Calculated properties

With PBE+D3(BJ), we obtain for a neutral S-on-Se antisite (site 1 of 4) in NbW3S4Se4 (Pm) (24-atom cell) (remark: doubtful) an electronic density of states near the Fermi level (within about 0.4 eV) of 0.252 states/eV per atom.

With PBEsol, we obtain for N at the C position (next to 1 Mo and 3 Si) in C2MoSi (P63mc) (25% N-doped) an electronic density of states near the Fermi level (within about 0.4 eV) of 0.492 states/eV per atom.